Computed values

Crystal, Symmetry, Functional, Result
GaAcBaS4, "P2_1/m, no. 11", DFT-HSE06, theoretical E_gap 2.69 eV
PtZrY, "Pnma, no. 62", DFT-r2SCAN, Y-4d N(EF) per eV per Y atom 0.83; Zr-4d N(EF) per eV per Zr atom 0.89; Pt-5d N(EF) per eV per Pt atom 0.16
LiZrO5P, "C2/c, no. 15", r²SCAN shifted to the HSE06 gap, "lowest photon energy with direct absorption coefficient α_dir ≥ 1 μm⁻¹ 6.46 eV; theoretical E_onset − Eg 0.27 eV; lowest photon energy with direct absorption coefficient α_dir ≥ 10 μm⁻¹ 6.70 eV; direct absorption coefficient at 589 nm 0.00 per μm; ideal solar cell efficiency η (thickness L = 0.5 μm, direct absorption) 0.0 %"
Ba3OS2, P-3m1, r²SCAN+rVV10, modulus of elasticity in shear 24.8 GPa; Young modulus 64.3 GPa; Poisson ratio 0.30; crystal density 4.83 g/cm3; bulk modulus 53.0 GPa; Ranganathan–Ostoja-Starzewski anisotropy index 0.64
RuFe3Nb2, "P6_3/mmc, no. 194", DFT-r2SCAN, NN Fe–Fe separation 2.37 Å; dNN(Fe–Ru) 2.51 Å; dNN(Nb–Fe) 2.86 Å
Cu2CeSr2S5, "C2/m, no. 12", DFT-HSE06, theoretical E_gap 1.34 eV
Sr3Ta4O12, Im-3, DFT-r2SCAN, unscreened intraband plasma energy 3.79 eV; ħω of the lowest plasmon 1.97 eV; width of the transparency window above the plasmon 2.91 eV; average interband dielectric loss factor ε″ over the 800–2500 nm band 1.1
In4Ag5Sr2, "Fmmm, no. 69", DFT-r2SCAN, width of the energy range where the principal components of Re ε differ in sign 0.00 eV; average interband dielectric loss factor ε″ over the 800–2500 nm band 45
Cr2PdNa2O8, "P-1, no. 2", DFT-HSE06, theoretical direct gap Eg^dir 2.50 eV; theoretical Eg (with SOC) 2.43 eV
Mg2KCs2Br7, "I4/mmm, no. 139", DFT-HSE06, theoretical direct gap Eg^dir 4.87 eV; theoretical Eg (with SOC) 4.42 eV
VPd2, Immm, DFT-r2SCAN, bulk modulus 179 GPa
Ba2Ce3O8, C2/m, DFT-r2SCAN, energy above hull (E_hull) 89 meV atom⁻¹; crystal binding energy relative to isolated atoms 6.38 eV atom⁻¹; crystal density 5.48 g/cm3
In3Pt2Pd7, "Fmmm, no. 69", DFT-r2SCAN, absorptive part of the interband relative permittivity at 0.5 eV 38; absorptive part of the interband relative permittivity at 0.75 eV 26; absorptive part of the interband relative permittivity at 1 eV 27; absorptive part of the interband relative permittivity at 1.25 eV 32; absorptive part of the interband relative permittivity at 1.5 eV 29; absorptive part of the interband relative permittivity at 2 eV 21
Sc5CoAu2, Pbam, DFT-r2SCAN, electric field gradient Vzz at Co 14.0 ×10²¹ V/m²; Co-site field-gradient asymmetry parameter 0.07; absolute value of eQV_zz/h at the cobalt nucleus 142 MHz; highest Co NQR frequency 30.4 MHz
CaHfRh2, P4/mmm, DFT-r2SCAN, E_form -0.78 eV atom⁻¹
Ga6ScY, "P4/mmm, no. 123", DFT-r2SCAN, average interband dielectric loss factor ε″ over the 800–2500 nm band 30